* CaCo$_2$Zr$_2$ in I4/mmm: hybrid DFT (HSE06) E$_{form}$ 0.23 eV atom⁻¹
* CaNiAg4 in P-6m2: BLYP E$_{form}$ -0.16 eV atom⁻¹